## Cs2FI [P4/mbm]
PET-MAD-S 1.6 (machine-learned potential) results
polycrystalline shear modulus in the Voigt-Reuss-Hill approximation: 6.35 GPa
polycrystalline Young's modulus (Hill): 16.23 GPa
single-crystal elastic constant C11: 19.51 GPa
single-crystal elastic constant C12: 7.71 GPa
single-crystal elastic constant C13: 5.76 GPa
single-crystal elastic constant C33: 34.69 GPa

## trigonal ordered Si0.5Ge0.25Sn0.25 [P3m1, No. 156], Pb replacing Sn, 1 in 9
GGA-PBEsol results
D(E) averaged from about 0.4 eV below to about 0.4 eV above EF: 0.102 states/eV per atom

## monoclinic Ge1 S1 Se1 Sn1 [Pm, No. 6], nanosheet, 4 layers
DFT-LDA results
harmonic average of the effective mass of holes over crystal directions: 0.443 m₀

## orthorhombic N1 S2 Sc3 [Immm, No. 71]
GGA-PBE results
mean atomic volume: 15.7 A^3/atom

## rhombohedral Ge1 S2 Sb2 Te2 [R3m, No. 160], nanosheet, 1 layer
rSCAN results
remark: doubtful: it includes the strain energy of another functional's geometry
heat of formation: -0.13 eV/atom

## trigonal S1 Se1 Sn1 [P3m1, No. 156], nanosheet, 4 layers
PBE+D3 results
energy of cleavage: 0.28 J/m2

## monoclinic Nb1 O8 Ta1 Y2 [C2, No. 5]
SevenNet-0 (machine-learned potential) results
heat of formation: -3.21 eV/atom

## K5Te3 [I4/m], neutral K vacancy (6-fold site), 32-atom cell
GGA-PBE results
net spin magnetization integrated over the cell: 1 μ_B
largest local spin magnetic moment μ_spin: 0.165 μ_B